Calculated properties

Calculations on GaGeS [R-3m] with HSE06 yield a computed smallest direct gap of 0.717 eV.
Calculations on AlB2N3 [P3m1] (at 4.5 GPa) with r2SCAN0 yield a computed band gap of 5.51 eV.
Calculations on La3LuLi4O4 [I4mm] (on the lattice of La3LuAg4O4) with r²SCAN yield a lowest optical phonon at the zone centre (negative if imaginary) of -48.72 cm⁻¹.
Calculations on Ti4TaV3C4 (titanium tantalum vanadium carbide) [R3m] with HSE06 yield a computed band gap of 0.00 eV.
With r²SCAN, we obtain for intermetallic TaNi [P4/nmm] a formation energy of -0.24 eV/atom.
With HSE06, we obtain for intermetallic Ba2Sn [I4/mmm] (remark: doubtful: it relaxed to a cell whose proportions differ from the given one's by over 8%) a computed band gap of 0.00 eV.
Calculations on Ag2HgSiTe4 [I-42m] with PBEsol yield a bulk modulus of 48 GPa.
Calculations on intermetallic WTaAl10 [P312] with PET-OMat-S (machine-learned potential) yield a lowest optical phonon at the zone centre (negative if imaginary) of 118.1 cm⁻¹.
Calculations on Mg2LaS3 [P-3m1] with PBEsol yield an elastic constant C33 of 141.0 GPa, an elastic constant C44 of 54.40 GPa, a Poisson's ratio (Hill average) of 0.256, a longitudinal speed of sound in a polycrystal of 5.891 km/s, a transverse speed of sound in a polycrystal of 3.376 km/s and an elastic Debye temperature of 413.1 K.
With r²SCAN, we obtain for intermetallic Ag5Cu3 [P4/mmm] (-1.5% uniaxial strain along [110]) a density of states within about 0.2 eV of the Fermi level of 0.260 states/eV per atom.
Calculations on CaLiLuIn [F-43m] with r²SCAN yield a density of 5.382 g/cm³, a mean distance to the nearest neighbour of 3.232 Å, a lattice constant a of 7.463 Å and a mean distance from the Lu site to its 8 nearest neighbours of 3.232 Å.
Calculations on LiNa2PO4 [I-42m] with r2SCAN0+SOC yield a computed band gap of 6.87 eV.